Simulation summary

Heusler Co2FeIn (space group Fm-3m, #225)
functional: revPBE
magnetic moment: 1.33 μB per atom

hcp aluminum (space group P6_3/mmc, #194), (0001) biaxial strain, ε = -0.5%
functional: r2SCAN
remark: without LO-TO splitting
highest zone-center phonon: 336 cm⁻¹